ZrNi2Si2 [#129] / DFT-r2SCAN (remark: metallic, and in good metals electrons carry most of the heat) / bulk over shear modulus 2.44 / longitudinal sound speed 6.67 km/s / transverse sound speed 3.44 km/s / mean sound speed 3.85 km/s / Debye temperature 481 K / minimum lattice thermal conductivity 1.3 W/(m K)
YIrB [#187] / DFT-r2SCAN (remark: metallic, and in good metals electrons carry most of the heat) / bulk over shear modulus 4.19 / longitudinal sound speed 4.58 km/s / transverse sound speed 1.95 km/s / mean sound speed 2.20 km/s / Debye temperature 257 K / minimum lattice thermal conductivity 0.72 W/(m K)
Ca2CuF8 [C2/m] / DFT-r2SCAN / bulk over shear modulus 3.49 / longitudinal sound speed 5.37 km/s / transverse sound speed 2.45 km/s / mean sound speed 2.76 km/s / Debye temperature 351 K / minimum lattice thermal conductivity 1.0 W/(m K)
Ba2PtAgN [#123] / r2SCAN+rVV10 (remark: metallic, and in good metals electrons carry most of the heat) / bulk over shear modulus 2.14 / longitudinal sound speed 3.65 km/s / transverse sound speed 1.96 km/s / mean sound speed 2.18 km/s / Debye temperature 221 K / minimum lattice thermal conductivity 0.49 W/(m K)
AuSnTe [#198] / r2SCAN+rVV10 (remark: metallic, and in good metals electrons carry most of the heat) / bulk over shear modulus 2.81 / longitudinal sound speed 3.40 km/s / transverse sound speed 1.67 km/s / mean sound speed 1.87 km/s / Debye temperature 189 K / minimum lattice thermal conductivity 0.43 W/(m K)
thallium iodate [#160] / DFT-r2SCAN / bulk over shear modulus 1.89 / longitudinal sound speed 2.63 km/s / transverse sound speed 1.47 km/s / mean sound speed 1.63 km/s / Debye temperature 184 K / minimum lattice thermal conductivity 0.44 W/(m K)
C5H9ErN2O8 [#20] / r2SCAN+rVV10 / bulk over shear modulus 3.15 / longitudinal sound speed 5.10 km/s / transverse sound speed 2.41 km/s / mean sound speed 2.71 km/s / Debye temperature 375 K / minimum lattice thermal conductivity 1.2 W/(m K)
BaPtS2 [Cmcm] / r2SCAN+rVV10 / bulk over shear modulus 2.85 / longitudinal sound speed 3.28 km/s / transverse sound speed 1.60 km/s / mean sound speed 1.80 km/s / Debye temperature 182 K / minimum lattice thermal conductivity 0.42 W/(m K)
Ta4VRu3 [P4/mmm] / DFT-r2SCAN (remark: metallic, and in good metals electrons carry most of the heat) / bulk over shear modulus 2.63 / longitudinal sound speed 5.22 km/s / transverse sound speed 2.62 km/s / mean sound speed 2.94 km/s / Debye temperature 350 K / minimum lattice thermal conductivity 0.93 W/(m K)
Hf2Zr3P2Te4 [R-3m] / r2SCAN+rVV10 (remark: metallic, and in good metals electrons carry most of the heat) / bulk over shear modulus 1.70 / longitudinal sound speed 3.77 km/s / transverse sound speed 2.17 km/s / mean sound speed 2.41 km/s / Debye temperature 251 K / minimum lattice thermal conductivity 0.55 W/(m K)
LiMg2Ga [Fm-3m] / DFT-r2SCAN (remark: metallic, and in good metals electrons carry most of the heat) / bulk over shear modulus 1.48 / longitudinal sound speed 5.47 km/s / transverse sound speed 3.26 km/s / mean sound speed 3.61 km/s / Debye temperature 409 K / minimum lattice thermal conductivity 0.97 W/(m K)
Sn4TeSe3 [Pm] / r2SCAN+rVV10 / bulk over shear modulus 1.54 / longitudinal sound speed 2.98 km/s / transverse sound speed 1.76 km/s / mean sound speed 1.95 km/s / Debye temperature 190 K / minimum lattice thermal conductivity 0.39 W/(m K)
LaPdAu11 [#12] / DFT-r2SCAN (remark: metallic, and in good metals electrons carry most of the heat) / bulk over shear modulus 5.31 / longitudinal sound speed 3.18 km/s / transverse sound speed 1.23 km/s / mean sound speed 1.40 km/s / Debye temperature 156 K / minimum lattice thermal conductivity 0.44 W/(m K)
LaNiZnGe2 [P4/nmm] / DFT-r2SCAN (remark: metallic, and in good metals electrons carry most of the heat) / bulk over shear modulus 1.78 / longitudinal sound speed 4.84 km/s / transverse sound speed 2.74 km/s / mean sound speed 3.05 km/s / Debye temperature 345 K / minimum lattice thermal conductivity 0.83 W/(m K)
CoNi4Rh2Ir [#10] / DFT-r2SCAN (remark: metallic, and in good metals electrons carry most of the heat) / bulk over shear modulus 2.01 / longitudinal sound speed 5.80 km/s / transverse sound speed 3.17 km/s / mean sound speed 3.54 km/s / Debye temperature 458 K / minimum lattice thermal conductivity 1.3 W/(m K)
BaMgZn2Si2 [#164] / DFT-r2SCAN (remark: metallic, and in good metals electrons carry most of the heat) / bulk over shear modulus 1.63 / longitudinal sound speed 4.83 km/s / transverse sound speed 2.81 km/s / mean sound speed 3.11 km/s / Debye temperature 335 K / minimum lattice thermal conductivity 0.76 W/(m K)
KAg2FeV2O8 [#147] / r2SCAN+U / bulk over shear modulus 2.90 / longitudinal sound speed 5.28 km/s / transverse sound speed 2.57 km/s / mean sound speed 2.88 km/s / Debye temperature 361 K / minimum lattice thermal conductivity 1.0 W/(m K)
Mg2MnAl3S8 [#166] / DFT-r2SCAN (remark: metallic, and in good metals electrons carry most of the heat) / bulk over shear modulus 3.52 / longitudinal sound speed 6.50 km/s / transverse sound speed 2.95 km/s / mean sound speed 3.33 km/s / Debye temperature 371 K / minimum lattice thermal conductivity 0.97 W/(m K)
Rb5PuO6 [#12] / DFT-r2SCAN / bulk over shear modulus 1.99 / longitudinal sound speed 3.39 km/s / transverse sound speed 1.86 km/s / mean sound speed 2.07 km/s / Debye temperature 226 K / minimum lattice thermal conductivity 0.53 W/(m K)
Rh4Si3Sb [#6] / DFT-r2SCAN (remark: metallic, and in good metals electrons carry most of the heat) / bulk over shear modulus 2.14 / longitudinal sound speed 5.90 km/s / transverse sound speed 3.16 km/s / mean sound speed 3.53 km/s / Debye temperature 425 K / minimum lattice thermal conductivity 1.1 W/(m K)
Pb2PtO4 [#55] / DFT-r2SCAN / bulk over shear modulus 2.88 / longitudinal sound speed 2.80 km/s / transverse sound speed 1.36 km/s / mean sound speed 1.53 km/s / Debye temperature 179 K / minimum lattice thermal conductivity 0.47 W/(m K)
FeRu4ZnGa2 [P4/mmm] / DFT-r2SCAN (remark: metallic, and in good metals electrons carry most of the heat) / bulk over shear modulus 2.16 / longitudinal sound speed 5.93 km/s / transverse sound speed 3.17 km/s / mean sound speed 3.54 km/s / Debye temperature 446 K / minimum lattice thermal conductivity 1.2 W/(m K)
MoIr5 [#65] / DFT-r2SCAN (remark: metallic, and in good metals electrons carry most of the heat) / bulk over shear modulus 1.63 / longitudinal sound speed 5.68 km/s / transverse sound speed 3.30 km/s / mean sound speed 3.66 km/s / Debye temperature 448 K / minimum lattice thermal conductivity 1.2 W/(m K)
(NH4)2NaAlF6 [Fm-3m] / DFT-r2SCAN / bulk over shear modulus 2.50 / longitudinal sound speed 5.57 km/s / transverse sound speed 2.85 km/s / mean sound speed 3.19 km/s / Debye temperature 472 K / minimum lattice thermal conductivity 1.6 W/(m K)
Li2EuSiO4 [#152] / DFT-r2SCAN / bulk over shear modulus 1.60 / longitudinal sound speed 6.14 km/s / transverse sound speed 3.58 km/s / mean sound speed 3.97 km/s / Debye temperature 528 K / minimum lattice thermal conductivity 1.5 W/(m K)
YRhPd4 [#65] / DFT-r2SCAN (remark: metallic, and in good metals electrons carry most of the heat) / bulk over shear modulus 2.55 / longitudinal sound speed 4.98 km/s / transverse sound speed 2.53 km/s / mean sound speed 2.84 km/s / Debye temperature 326 K / minimum lattice thermal conductivity 0.83 W/(m K)
rhenium trioxyfluoride [#13] / r2SCAN+rVV10 / bulk over shear modulus 1.64 / longitudinal sound speed 2.48 km/s / transverse sound speed 1.44 km/s / mean sound speed 1.60 km/s / Debye temperature 200 K / minimum lattice thermal conductivity 0.53 W/(m K)
BaCr2S4 [#59] / DFT-r2SCAN / bulk over shear modulus 2.04 / longitudinal sound speed 5.16 km/s / transverse sound speed 2.81 km/s / mean sound speed 3.13 km/s / Debye temperature 329 K / minimum lattice thermal conductivity 0.75 W/(m K)
CsLaS2 [#166] / r2SCAN+rVV10 / bulk over shear modulus 1.84 / longitudinal sound speed 4.08 km/s / transverse sound speed 2.29 km/s / mean sound speed 2.55 km/s / Debye temperature 239 K / minimum lattice thermal conductivity 0.48 W/(m K)
CoTeS [#156] / r2SCAN+rVV10 (remark: metallic, and in good metals electrons carry most of the heat) / bulk over shear modulus 2.50 / longitudinal sound speed 3.68 km/s / transverse sound speed 1.88 km/s / mean sound speed 2.10 km/s / Debye temperature 236 K / minimum lattice thermal conductivity 0.59 W/(m K)
Bi2MnCrO6 [#1] / r2SCAN+U / bulk over shear modulus 1.86 / longitudinal sound speed 4.89 km/s / transverse sound speed 2.74 km/s / mean sound speed 3.04 km/s / Debye temperature 393 K / minimum lattice thermal conductivity 1.1 W/(m K)
Bi6NbO12 [#148] / DFT-r2SCAN (remark: metallic, and in good metals electrons carry most of the heat) / bulk over shear modulus 2.54 / longitudinal sound speed 3.64 km/s / transverse sound speed 1.85 km/s / mean sound speed 2.07 km/s / Debye temperature 249 K / minimum lattice thermal conductivity 0.66 W/(m K)